compound, case, functional, remark, result
aqueous cleavage of the Si-H bond of Si(AsH2)(SiH3)(OH)-H (a cluster model of silicon with arsenic) by HF, "explicit solvation by 3 further H2O, 1 mol dm⁻³ etchant, by an associative mechanism", ωB97M-V/C-PCM//B3LYP-D4, this method missed its lab check, "free energy of activation ΔG_act (25 °C, max. rise from reactants or any prior minimum) 71.0 kJ/mol; log10 of the Eyring rate constant per bond (s⁻¹) at 25 °C and 1 M etchant 0.4"
H_i in a-In-Ga-Zn-O (In:Ga:Zn = 1:3:2), "charge: -1, H–Zn bond: 1.87 Å, H–In bond: 1.95 Å, nearest O to H: 2.68 Å", DFT-r2SCAN, a learned potential made the glass; this method's wavenumbers just missed their lab check, frequency of the highest harmonic H mode 1232 1/cm; Bader atomic charge of H -0.50 e
reaction Mo(C6H6)* + O* → Mo(cyclo[CCHCHCHCHCH])* + OH* on Mo(321), -, r2SCAN+rVV10//rev-vdW-DF2, this method puts whole depositions too far uphill, reaction energy at infinite separation of the adsorbed species 0.40 eV
o-phase Hf0.5Zr0.5O2 with W(001) top and bottom electrodes, Hf atom (bonded to 4 O at 2.08 to 2.24 Å and 1 W at 2.80 Å; 2.5 Å into the orthorhombic Hf0.5Zr0.5O2 from the electrode's outer plane that the polarization points towards) in a stack, DFT-r2SCAN, one small model of the interface, "Hf Bader charge (ground state) 2.02 e; electron accumulation on the atom upon its core ionization, counted over bands within approx. 1 eV of the Fermi level 0.69"
the reaction SiCl3N(C(CH3)(NCH3))(CH3)* → SiCl2N(C(CH3)(NCH3))(CH3)* + Cl* on Co/Si-terminated CoSi(100), -, harmonic transition-state theory on r2SCAN+rVV10//rev-vdW-DF2, "the same calculation in rev-vdW-DF2 missed its lab check on barriers; a lower, chelated state may have been missed; DFT didn't follow the whole path; the slab's lower magnetic state isn't used", log10(k_f/s⁻¹) at 200 °C 9.7; log10(k_f/s⁻¹) at 300 °C 10.2; log10(k_f/s⁻¹) at 400 °C 10.5
surface reaction SiHF3(ads) → SiHF2(ads) + F(ads) on C49-TiSi2(021) with Si termination (lattice parameters a < c < b), -, rev-vdW-DF2, -, "r(Si···F) of the scissile bond in the transition structure 1.74 Å; modulus of the imaginary harmonic frequency of the transition structure on a rigid slab 92 1/cm; q_ads(TS), net Bader charge -0.35 e; ΔZPE‡ (forward) -0.04 eV"
one Rh atom incorporated in the a-SiC:H network with 42% H, "ground-state site in each structural model, averaged over models", DD-PBE0 on r2SCAN geometries, not checked against measurements; the glass is a bond-switching model; charge or spin leaves the guest in some cells, (+/0) charge transition level above the VBM 1.70 eV; (0/-) charge transition level above the VBM 2.03 eV
the aqueous cleavage of the Si-O bond of Si(CH3)(OH)2-OSi(OH)3 (a cluster model of a low-k organosilicate) by HF2⁻, "3 further explicit waters, etchant at 1 mol/L, associative path", ωB97M-V/C-PCM//B3LYP-D4, this method missed its lab check, "complexation free energy at 25 °C (reactant complex minus separated reactants) 6.7 kJ/mol; Gibbs free energy of the first transition state (Si-F bond formation and H transfer) relative to the separated reactants at 25 °C 47.9 kJ/mol; relative free energy ΔG of the adduct IM1 at 25 °C (separated reactants taken as zero) 47.3 kJ/mol; second-intermediate free energy referenced to the free reactants (adduct, 25 °C) 39.3 kJ/mol; free energy of the third transition state (Si-O bond breaking) with respect to the isolated reactants at 25 °C 43.0 kJ/mol; Gibbs free energy of the product complex relative to the separated reactants at 25 °C 4.9 kJ/mol"